Computed values

| compound | space group | method | result |
|---|---|---|---|
| Ba₂IrGa₆ | P3̄m1, trigonal | r2SCAN | n(Ga 4p) per atom summed over filled states 2.2; occupied Ga 4p band center relative to the Fermi level -2.78 eV |
| La₄SnAs₂S | P2/m, monoclinic | r2SCAN+rVV10 | n(La 5d) per atom summed over filled states 2.0; n(La 4f) per atom summed over filled states 0.1; occupied La 4f band center relative to the Fermi level -1.61 eV; n(Sn 5s) per atom summed over filled states 1.3; occupied Sn 5s band center relative to the Fermi level -6.51 eV; n(Sn 5p) per atom summed over filled states 3.0 |
| Rb₃AgPd₂F₉ | P3̄m1, trigonal | r2SCAN | n(F 2p) per atom summed over filled states 5.7; occupied F 2p band center relative to the Fermi level -4.43 eV |
| Ba₂LaCr₂TaO₈ | P4/mmm, tetragonal | r2SCAN+U | n(Ba 5p) per atom summed over filled states 5.9; VBM-referenced center of mass of the occupied Ba 5p partial DOS -12.52 eV; n(La 5d) per atom summed over filled states 1.3; VBM-referenced center of mass of the occupied La 5d partial DOS -3.64 eV; n(La 4f) per atom summed over filled states 0.2; VBM-referenced center of mass of the occupied La 4f partial DOS -2.65 eV |